DFT results

With r²SCAN, we obtain for sodium triniobate (Pmmn, no. 59) a crystal density of 4.18 g cm⁻³, an E_hull (compound itself excluded from the hull) of 23 meV/atom and an atomisation energy per atom of 6.42 eV per atom.

Calculations on Ca₄S₃ (I-43d, no. 220) with r2SCAN+rVV10 yield a crystal density of 2.80 g cm⁻³, an E_hull (compound itself excluded from the hull) of 353 meV/atom, an atomisation energy per atom of 4.36 eV per atom and a DOS at EF of 0.44 per eV per atom.

Calculations on NbNi₁₅Al₄ (P4/mmm, no. 123) with r²SCAN yield a crystal density of 8.04 g cm⁻³, an E_hull (compound itself excluded from the hull) of 1 meV/atom, an atomisation energy per atom of 4.93 eV per atom and a DOS at EF of 0.47 per eV per atom.

Calculations on Zr2InN (P63/mmc) with r²SCAN yield a crystal density of 7.39 g cm⁻³, an E_hull (compound itself excluded from the hull) of -18 meV/atom, an atomisation energy per atom of 5.86 eV per atom and a DOS at EF of 0.40 per eV per atom. Experiment gives Zr2InN (P63/mmc) a density of 7.53 g/cm³ (theoretical density from lattice parameters).

Calculations on PdAu₂Pb₂ (C2/c, no. 15) with r²SCAN yield a crystal density of 14.14 g cm⁻³, an E_hull (compound itself excluded from the hull) of 26 meV/atom, an atomisation energy per atom of 3.45 eV per atom and a DOS at EF of 0.35 per eV per atom.

Calculations on ilmenite-type NiMnO₃ (R-3, no. 148) with r2SCAN+U yield a crystal density of 5.67 g cm⁻³ and an E_hull (compound itself excluded from the hull) of -43 meV/atom.

With r²SCAN, we obtain for Zr₅Sn₃P (P6₃/mcm, no. 193) a crystal density of 7.34 g cm⁻³, an E_hull (compound itself excluded from the hull) of -72 meV/atom, an atomisation energy per atom of 5.55 eV per atom and a DOS at EF of 0.42 per eV per atom.

With r²SCAN, we obtain for D019 Mg₃Sn a crystal density of 3.59 g cm⁻³, an E_hull (compound itself excluded from the hull) of 83 meV/atom, an atomisation energy per atom of 2.21 eV per atom and a DOS at EF of 0.45 per eV per atom.

Calculations on MgZn₂P₂ (P-3m1, no. 164) with r2SCAN+rVV10 yield a crystal density of 4.22 g cm⁻³, an E_hull (compound itself excluded from the hull) of -35 meV/atom and an atomisation energy per atom of 2.94 eV per atom.

Calculations on ScPd (Fm-3m) with r²SCAN yield a crystal density of 6.34 g cm⁻³, an E_hull (compound itself excluded from the hull) of 302 meV/atom, an atomisation energy per atom of 4.67 eV per atom and a DOS at EF of 0.77 per eV per atom.

Calculations on CaFeSi₄O₁₀ (P4/ncc, no. 130) with r2SCAN+U yield a crystal density of 2.95 g cm⁻³ and an E_hull (compound itself excluded from the hull) of 15 meV/atom.

Calculations on NbSe₅ (P-1, no. 2) with vdW-DF3-opt2 yield a crystal density of 5.54 g cm⁻³, an E_hull (compound itself excluded from the hull) of 53 meV/atom and a DOS at EF of 0.40 per eV per atom.

Calculations on BaGe4O9 (P321) with r²SCAN yield a crystal density of 5.10 g cm⁻³, an E_hull (compound itself excluded from the hull) of -35 meV/atom and an atomisation energy per atom of 5.18 eV per atom. Experimentally, BaGe4O9 (hexagonal) has a density of 5.09 g/cm³.

Calculations on BaP₂ (P2₁/c, no. 14) with r²SCAN yield a crystal density of 4.06 g cm⁻³, an E_hull (compound itself excluded from the hull) of -5 meV/atom and an atomisation energy per atom of 3.94 eV per atom.

Calculations on Zr₂Se₂S (Fddd, no. 70) with r2SCAN+rVV10 yield a crystal density of 5.65 g cm⁻³, an E_hull (compound itself excluded from the hull) of 20 meV/atom, an atomisation energy per atom of 5.77 eV per atom and a DOS at EF of 0.49 per eV per atom.

With r²SCAN, we obtain for double perovskite LiLa₂OsO₆ a crystal density of 7.63 g cm⁻³, an E_hull (compound itself excluded from the hull) of -44 meV/atom and an atomisation energy per atom of 6.18 eV per atom.